DFT results

CdPbSTe [R3m] by DFT (r2SCAN) => unit cell dimension a 4.246 Å, c-axis lattice parameter 20.90 Å, ρ_calc 7.318 g cm⁻³, mean nearest-neighbor separation 2.917 Å, min. internuclear distance 2.783 Å
SrPd2BiP [I4mm], (110) surface, 8.9 Å film by optB88-vdW (remark: doubtful: the cells may differ in a second way, such as a distortion that only some of them made, so their differences needn't come from the stated change) => DOS near EF (about ±0.2 eV) 0.374 states/eV per atom
ZrPtSi2 [Pmn21] by DFT (LDA) => DOS near EF (about ±0.2 eV) 0.285 states/eV per atom
ordered Ga0.2Al0.8As [Imm2] by DFT (PBEsol) => minimum optical phonon frequency ω_min at the Γ point (imaginary modes negative) 66.17 cm-1